According to r2SCAN meta-GGA, potassium replacing aluminum in nickel monoaluminide (NiAl) (No. 221) has a K Bader charge of 0.48 e, a local magnetic moment on K of 0 Bohr magnetons, a trace of the relaxation volume tensor of 14.5 Å^3, a closest K-Ni contact of 2.66 Å and a closest K-Al contact of 2.93 Å.